| Formula | System | Functional | Remark | E_seg at the most stable site (reference: most stable site in bulk Rh, negative = bound) [eV] |
|---|---|---|---|---|
| S impurity in a Σ5(001) twist boundary of FCC Rh | segregant areal density 1.38 nm^-2 | DFT-PBEsol | the same calculation in r2SCAN missed its lab check | -1.34 |